Simulation summary

Ca2Ir2P (space group No. 15) | DFT-r2SCAN | Ca 3d projected DOS at the Fermi level (states/eV per Ca atom) 0.12 | Ir 5d projected DOS at the Fermi level (states/eV per Ir atom) 0.36 | P 3p projected DOS at the Fermi level (states/eV per P atom) 0.23
TiPtP (space group No. 62) | DFT-r2SCAN | Ti 3d projected DOS at the Fermi level (states/eV per Ti atom) 0.48 | Pt 5d projected DOS at the Fermi level (states/eV per Pt atom) 0.077 | P 3p projected DOS at the Fermi level (states/eV per P atom) 0.039
Y3MgIn2 (space group No. 65) | DFT-r2SCAN | Y 4d projected DOS at the Fermi level (states/eV per Y atom) 0.94 | In 5s projected DOS at the Fermi level (states/eV per In atom) 0.018 | In 5p projected DOS at the Fermi level (states/eV per In atom) 0.21
TiNiPd6 (space group No. 123) | DFT-r2SCAN | Ti 3d projected DOS at the Fermi level (states/eV per Ti atom) 0.40 | Ni 3d projected DOS at the Fermi level (states/eV per Ni atom) 1.11 | Pd 4d projected DOS at the Fermi level (states/eV per Pd atom) 0.56
Ca3Pd7Ga4 (space group No. 12) | DFT-r2SCAN | Ca 3d projected DOS at the Fermi level (states/eV per Ca atom) 0.18 | Pd 4d projected DOS at the Fermi level (states/eV per Pd atom) 0.14 | Ga 4s projected DOS at the Fermi level (states/eV per Ga atom) 0.047 | Ga 4p projected DOS at the Fermi level (states/eV per Ga atom) 0.38
HfNiPd (space group No. 38) | DFT-r2SCAN | Hf 5d projected DOS at the Fermi level (states/eV per Hf atom) 0.48 | Ni 3d projected DOS at the Fermi level (states/eV per Ni atom) 0.27 | Pd 4d projected DOS at the Fermi level (states/eV per Pd atom) 0.099
FePt9Ga2 (space group P4/mmm) | DFT-r2SCAN | Fe 3d projected DOS at the Fermi level (states/eV per Fe atom) 0.16 | Pt 5d projected DOS at the Fermi level (states/eV per Pt atom) 0.76 | Ga 4s projected DOS at the Fermi level (states/eV per Ga atom) 0.038 | Ga 4p projected DOS at the Fermi level (states/eV per Ga atom) 0.096
SrLaNi4Si2 (space group No. 187) | DFT-r2SCAN | Sr 4d projected DOS at the Fermi level (states/eV per Sr atom) 0.37 | La 5d projected DOS at the Fermi level (states/eV per La atom) 0.75 | La 4f projected DOS at the Fermi level (states/eV per La atom) 0.064 | Ni 3d projected DOS at the Fermi level (states/eV per Ni atom) 0.52 | Si 3p projected DOS at the Fermi level (states/eV per Si atom) 0.39
RuPt (space group No. 129) | DFT-r2SCAN | Ru 4d projected DOS at the Fermi level (states/eV per Ru atom) 0.94 | Pt 5d projected DOS at the Fermi level (states/eV per Pt atom) 0.60
YTiCo2 (space group No. 123) | DFT-r2SCAN | Y 4d projected DOS at the Fermi level (states/eV per Y atom) 0.49 | Ti 3d projected DOS at the Fermi level (states/eV per Ti atom) 0.40 | Co 3d projected DOS at the Fermi level (states/eV per Co atom) 0.25
Y4Rh3Ir (space group No. 123) | DFT-r2SCAN | Y 4d projected DOS at the Fermi level (states/eV per Y atom) 0.21 | Rh 4d projected DOS at the Fermi level (states/eV per Rh atom) 0.39 | Ir 5d projected DOS at the Fermi level (states/eV per Ir atom) 0.31
Rh6Ir2Cu (space group C2/m) | DFT-r2SCAN | Rh 4d projected DOS at the Fermi level (states/eV per Rh atom) 1.21 | Ir 5d projected DOS at the Fermi level (states/eV per Ir atom) 1.20 | Cu 3d projected DOS at the Fermi level (states/eV per Cu atom) 0.35
CaFeB4 (space group No. 65) | DFT-r2SCAN | Ca 3d projected DOS at the Fermi level (states/eV per Ca atom) 0.014 | Fe 3d projected DOS at the Fermi level (states/eV per Fe atom) 0.13 | B 2p projected DOS at the Fermi level (states/eV per B atom) 0.022
YFeRu (space group Imma) | DFT-r2SCAN | Y 4d projected DOS at the Fermi level (states/eV per Y atom) 0.45 | Fe 3d projected DOS at the Fermi level (states/eV per Fe atom) 0.68 | Ru 4d projected DOS at the Fermi level (states/eV per Ru atom) 0.73
LaCu9Sn4 (space group I4/mcm) | DFT-r2SCAN | La 5d projected DOS at the Fermi level (states/eV per La atom) 0.62 | La 4f projected DOS at the Fermi level (states/eV per La atom) 0.095 | Cu 3d projected DOS at the Fermi level (states/eV per Cu atom) 0.066 | Sn 5s projected DOS at the Fermi level (states/eV per Sn atom) 0.049 | Sn 5p projected DOS at the Fermi level (states/eV per Sn atom) 0.27
Sc9In2Al (space group No. 123) | DFT-r2SCAN | Sc 3d projected DOS at the Fermi level (states/eV per Sc atom) 0.72 | In 5s projected DOS at the Fermi level (states/eV per In atom) 0.003 | In 5p projected DOS at the Fermi level (states/eV per In atom) 0.15 | Al 3p projected DOS at the Fermi level (states/eV per Al atom) 0.17
YIrSn (space group No. 189) | DFT-r2SCAN | Y 4d projected DOS at the Fermi level (states/eV per Y atom) 0.67 | Ir 5d projected DOS at the Fermi level (states/eV per Ir atom) 0.53 | Sn 5s projected DOS at the Fermi level (states/eV per Sn atom) 0.019 | Sn 5p projected DOS at the Fermi level (states/eV per Sn atom) 0.60
Y3Mg2C (space group Cmmm) | DFT-r2SCAN | Y 4d projected DOS at the Fermi level (states/eV per Y atom) 0.81 | C 2p projected DOS at the Fermi level (states/eV per C atom) 0.10
CaAg2SnSe4 (space group No. 74) | DFT-r2SCAN | Ag 4d projected DOS at the Fermi level (states/eV per Ag atom) 0.31 | Ca 3d projected DOS at the Fermi level (states/eV per Ca atom) 0.13 | Sn 5s projected DOS at the Fermi level (states/eV per Sn atom) 0.11 | Sn 5p projected DOS at the Fermi level (states/eV per Sn atom) 0.028 | Se 4p projected DOS at the Fermi level (states/eV per Se atom) 0.55
MgTa2Ru3 (space group No. 123) | DFT-r2SCAN | Ta 5d projected DOS at the Fermi level (states/eV per Ta atom) 0.18 | Ru 4d projected DOS at the Fermi level (states/eV per Ru atom) 0.19
CrNiRh2 (space group No. 139) | DFT-r2SCAN | Cr 3d projected DOS at the Fermi level (states/eV per Cr atom) 1.02 | Ni 3d projected DOS at the Fermi level (states/eV per Ni atom) 1.08 | Rh 4d projected DOS at the Fermi level (states/eV per Rh atom) 0.88
Ba2PdAs2 (space group No. 12) | r²SCAN+rVV10 | Ba 5d projected DOS at the Fermi level (states/eV per Ba atom) 0.23 | Pd 4d projected DOS at the Fermi level (states/eV per Pd atom) 0.52 | As 4s projected DOS at the Fermi level (states/eV per As atom) 0.013 | As 4p projected DOS at the Fermi level (states/eV per As atom) 0.62
YSc2Au4In (space group No. 166) | DFT-r2SCAN | Y 4d projected DOS at the Fermi level (states/eV per Y atom) 0.76 | Sc 3d projected DOS at the Fermi level (states/eV per Sc atom) 0.74 | Au 5d projected DOS at the Fermi level (states/eV per Au atom) 0.075 | In 5s projected DOS at the Fermi level (states/eV per In atom) 0.027 | In 5p projected DOS at the Fermi level (states/eV per In atom) 0.22
tungsten digermanide (space group No. 62) | DFT-r2SCAN | W 5d projected DOS at the Fermi level (states/eV per W atom) 0.28 | Ge 4s projected DOS at the Fermi level (states/eV per Ge atom) 0.002 | Ge 4p projected DOS at the Fermi level (states/eV per Ge atom) 0.019